DFT results

When the (100) face of tetragonal BaGa4 [I4/mmm, #139] (6.8 Å film) is calculated with r²SCAN+SOC, the work function Φ is 3.7 eV.
When the (11-20) face of rhombohedral ordered PbS0.5Te0.5 [R3m, #160] (6.4 Å film) is calculated with HSE06, the computed E_g^dir is 1.824 eV.
We ran r2SCAN on tetragonal MgHf12In3 [P4/mmm, #123] and found that its density of states within about 0.4 eV of the Fermi energy is 0.808 states/eV per atom.
When the (110) face of cubic MgZrPd2 [Fm-3m, #225] (6.9 Å film) is calculated with mBEEF, the work function Φ is 4.1 eV.